Calculated properties

At the DFT-PBEsol level, tetragonal Sn2MoNb5 in P-4m2 (biaxial ε_∥ = -1%, (001) plane) shows a V/N of 17.6 Å³/atom. According to DFT-PBEsol, rhombohedral InDySe2 in R-3m has a calculated VBM–CBM gap of 0.00 eV. At the HSE06+BSE level, cubic Xe in Fm-3m shows a median energy of optical excitations of 8.253 eV. At the TM level, SrPtZn4 in P-6m2 shows a calculated VBM–CBM gap of 0.00 eV. At the MACE-MPA-0 (machine-learned potential) level, monoclinic MgPb2STeSe in Cm shows a lowest zone-centre optic mode frequency (negative when imaginary) of 32.99 cm^-1. At the DFT-PBEsol level, monoclinic SnMg3Si2O8 in C2/m (biaxial ε_∥ = +1%, (100) plane) shows a V/N of 12.1 Å³/atom. According to r2SCAN+D3(BJ), SiSe2 in Fd-3m has a D(E) averaged from about 0.2 eV below to about 0.2 eV above E_F of 0.813 states/eV per atom. At the DFT-PBEsol level, rhombohedral CsS3Br in R3m (fixed CsS3Cl cell) shows an average distance from each atom to its closest neighbor of 2.545 angstrom. According to SevenNet-l3i5 (machine-learned potential), tetragonal Cu12WMg3 in P4/mmm has a ΔH_f of 0.07 eV/atom. At the vdW-DF3-opt2 level, orthorhombic Sn4AgCuZrHf in Pmm2 shows a D(E) averaged from about 0.2 eV below to about 0.2 eV above E_F of 0.489 states/eV per atom. At the DFT-PBEsol level, trigonal InNiTlF6 in P312 (remark: doubtful: two programs disagree under PBEsol) shows an electron effective mass of 3.11 m_e. According to MGGAC, orthorhombic Y4SiGeSe2 in Cmmm has a calculated VBM–CBM gap of 0.00 eV. At the DFT-PBEsol level, triclinic ZnLi2Br2I2 in P1 shows a V/N of 30.0 Å³/atom. According to DFT-HSE06, tetragonal Ni2Ba3O6 in I4/mmm (biaxial ε_∥ = -2.4%, (100) plane) has a magnetic moment per atom of 0.18 Bohr magnetons per atom. According to r2SCAN+rVV10, monoclinic C8H18N4O6 in P21/c (at 2 GPa) (remark: doubtful) has a hole effective mass m_h* harmonically averaged over directions of 5.762 m_e. According to OFR2, tetragonal Zn5Au2Pd in I4/mmm has a D(E) averaged from about 0.2 eV below to about 0.2 eV above E_F of 0.216 states/eV per atom. According to PBEsol+SOC, RbMnS2 in I-4m2 (remark: not the ground state) has a magnetic moment per atom of 1.00 Bohr magnetons per atom. According to DFT (LDA), tetragonal Sc3Y4 in I4/mmm has a D(E) averaged from about 0.2 eV below to about 0.2 eV above E_F of 1.523 states/eV per atom. According to DFT-PBEsol, rhombohedral Co3Ge2S2 in R-3m has a D(E) averaged from about 0.2 eV below to about 0.2 eV above E_F of 0.631 states/eV per atom, a spin polarisation in the vicinity of the Fermi level of 13.60 % and a maximum local spin moment of 0.150 μB. At the MS2 level, orthorhombic SnSe in Pnma (shear strain of +6.75% between the [100] and [001] directions) shows an electron effective mass of 0.20 m_e. At the PET-OMat-S (machine-learned potential) level, tetragonal Ni3PdPtFe5 in P4mm (remark: without LO-TO splitting) shows an ω_max(Γ) of 269 cm^-1. At the v2-sregTM level, Ge7Si4C3 in R3m (+2.4% biaxial strain in the (0001) plane) shows a D(E) averaged from about 0.4 eV below to about 0.4 eV above E_F of 0.075 states/eV per atom. At the HLE17 level, hexagonal NbCsCl3 in P63/mmc (remark: doubtful: a missing or small moment may come from starting with too little spin, or none) shows a D(E) averaged from about 0.2 eV below to about 0.2 eV above E_F of 0.420 states/eV per atom. At the DFT-r2SCAN level, tetragonal ZnHg2Cd2Te5 in I-4m2 shows a V/N of 34.0 Å³/atom.